compound & space group & system & method & remark & result \\
\hline
[Fe(C$_{3}$H$_{7}$NO$_{2}$)(OH)(H$_{2}$O)$_{4}$]2+ in water & - & octahedral, sextet, ligand bound by 1 carboxyl O, protonated at amine N; ligand, in any protonation state: β-alaninate & B3LYP-D4/C-PCM with no outer waters & - & O–H bond length of the H with the most positive partial charge 0.972 Å; ZPE 587.7 kJ mol⁻¹; CN(Fe) 6 \\
Al2 Cu1 & #140 & Cu-site Pt, rich limits from the elemental reference phases or the onset of spontaneous vacancy formation, neglecting secondary compound phases & PBEsol on r2SCAN geometries & not checked against measurements & Pt impurity formation energy in the Cu-rich limit, referenced to bulk Pt -1.67 eV; Pt impurity formation energy in the Al-rich limit, referenced to bulk Pt -2.19 eV \\
gaseous RhCl(NH2)⁺ & - & triplet, cation of: amidochlororhodium & ωB97M-V//ωB97X-D3(BJ) & the singlet is spin-contaminated, so the true gap is probably about twice this & relative electronic energy of the singlet (triplet = 0) 0.08 eV \\
single gas-phase pair of neutral Sn and La atoms & - & CM-frame energies, classical scattering off the repulsive wall of the lowest electronic state found & scalar-relativistic r2SCAN & not checked against measurements & momentum-transfer cross section at 100 eV 6.06 Å²; momentum-transfer cross section at 300 eV 3.77 Å²; momentum-transfer cross section at 1000 eV 2.11 Å²; momentum-transfer cross section at 3000 eV 1.13 Å² \\
gaseous Zn(SMe) & - & name: (methanethiolato)zinc & PBE0-D3(BJ)//ωB97X-D3(BJ) & not checked against measurements & ionisation energy (vertical) 7.85 eV; IE_ad 7.79 eV; vertical electron affinity 1.36 eV; adiabatic EA 1.58 eV; anion vertical electron detachment energy (VEDE) 1.82 eV \\
CH3 adsorbed on Al-terminated γ-TiAl(110) & - & - & detailed balance with unit sticking on rev-vdW-DF2 & this method missed its lab check on binding energies & log10(k$_{d}$/s⁻¹) for desorption at 200 °C -3.5; log10(k$_{d}$/s⁻¹) for desorption at 300 °C -0.3; log10(k$_{d}$/s⁻¹) for desorption at 400 °C 2.0 \\
N1 Ta1 & #187 & random distribution of Cl on the N sublattice, 5.9 defects per 100 lattice sites, i.e. 12% of the N sublattice & DFT (PBEsol) & - & crystal density 14.7 g/cm3; ΔV/V$_{0}$ vs. the defect-free crystal with equal site count (uncertainty ≥ 0.5 percentage points) 5.1 % \\
atomic F adsorbed on bare amorphous HfO$_{2}$ & - & 0.84 adsorbates per nm² & r2SCAN+rVV10 & one small patch, and a learned potential made the glass & net atoms-in-molecules (Bader) charge on the adsorbate -0.72 e; vacuum-level change caused by the adsorbate 0.34 eV; adsorbate spin magnetic moment from Hirshfeld partitioning (absolute value) 0.00 μB \\
In1 P1 & - & complex of a missing In atom and In-site Si, charge -2, Cs symmetry, local vibrational mode: the 4th highest of 6 found about its light atoms, mostly of atoms other than the defect's Si, in a phonon gap & DFT (r2SCAN) & further local modes may be missing & kinetic energy fraction of the mode localized on a P neighbor at 2.33 Å from the defect Si 0.04 \\
C1 Mo1 & #187 & H interstitial, ground-state configuration, H adjacent to 3 Mo and 6 C & DFT (r2SCAN) & - & partial charge on hydrogen from Bader analysis -0.33 e; volume of the H atom's Bader basin 2.9 Å³ \\
Pd4 Zr3 & #148 & r2SCAN-relaxed structure & DFT (PBEsol) & - & G/A (ballistic) across (0001) 0.435 ×10¹⁵ S/m²; G/A (ballistic) across (10$\bar{1}$0) 0.301 ×10¹⁵ S/m²; G/A (ballistic) across (11$\bar{2}$0) 0.299 ×10¹⁵ S/m²; G/A (ballistic) across (10$\bar{1}$1) 0.414 ×10¹⁵ S/m² \\
In-Ga-O in the amorphous phase (In:Ga at. ratio 3:1) & - & In atom (bonded to 6 O at 2.03 to 2.36 Å), pristine, quenched model 3 & r2SCAN with semicore states & such values missed their lab check, which had only other elements; a learned potential made the glass & QCC C_Q for In-115 -386 MHz \\